Crystal, Symmetry, Case, Functional, Result, observed
tetragonal TaCo2Si2, I4/mmm, -, r2SCAN+rVV10, density ρ 9.53 g/cm³; energy relative to competing phases 183 meV/atom; crystal binding energy relative to isolated atoms 6.02 eV atom⁻¹; DOS at E_F 0.39 per eV per atom, -
fischesserite (Ag3AuSe2), -, -, r2SCAN+rVV10, density ρ 9.16 g/cm³; energy relative to competing phases -17 meV/atom; crystal binding energy relative to isolated atoms 3.25 eV atom⁻¹, "density 9.05 g/cm³ (fischesserite, calculated from X-ray cell)"
tetragonal NaCoGe, P4/nmm, spin-unpolarized, r2SCAN, density ρ 4.85 g/cm³; crystal binding energy relative to isolated atoms 3.32 eV atom⁻¹; DOS at E_F 0.261 per eV per atom, -
hexagonal Li2PtNbO2, P-6m2, -, r2SCAN, density ρ 8.35 g/cm³; energy relative to competing phases 104 meV/atom; crystal binding energy relative to isolated atoms 5.40 eV atom⁻¹; DOS at E_F 0.11 per eV per atom, -
BaCN2, Immm, -, r2SCAN+rVV10, density ρ 3.93 g/cm³; energy relative to competing phases 33 meV/atom; crystal binding energy relative to isolated atoms 5.84 eV atom⁻¹, "BaCN2 (orthorhombic, Pn21a or Pnma): density 3.11 g/cm³ (single crystal, X-ray density, X-ray diffraction)"
tetragonal thallium(I) perrhenate, I4_1/a, -, r2SCAN+rVV10, density ρ 7.18 g/cm³; energy relative to competing phases -154 meV/atom; crystal binding energy relative to isolated atoms 5.28 eV atom⁻¹, TlReO4 (phase not stated): density 6.89 g/cm³
tetragonal Rh2Be, I4/mmm, -, r2SCAN, density ρ 10.19 g/cm³; energy relative to competing phases 49 meV/atom; DOS at E_F 1.03 per eV per atom, -
tetragonal LaPtGe, I4_1md, -, r2SCAN+rVV10, density ρ 9.88 g/cm³; energy relative to competing phases -65 meV/atom; crystal binding energy relative to isolated atoms 6.00 eV atom⁻¹; DOS at E_F 0.56 per eV per atom, -
tetragonal sodium magnesium fluoride, I4/mcm, -, r2SCAN, density ρ 3.06 g/cm³; energy relative to competing phases 20 meV/atom; crystal binding energy relative to isolated atoms 4.58 eV atom⁻¹, "NaMgF3 (neighborite, Pnma): density 3.03 g/cm³"
trigonal CaMn2Sb2, P-3m1, -, r2SCAN+rVV10, density ρ 5.03 g/cm³; crystal binding energy relative to isolated atoms 3.57 eV atom⁻¹, -
cubic LiPd2Zn, Fm-3m, -, PBEsol, density ρ 9.01 g/cm³; DOS at E_F 0.18 per eV per atom, -
monoclinic sodium tetratitanate, C2/m, -, r2SCAN, density ρ 3.63 g/cm³; energy relative to competing phases 14 meV/atom; crystal binding energy relative to isolated atoms 6.17 eV atom⁻¹, -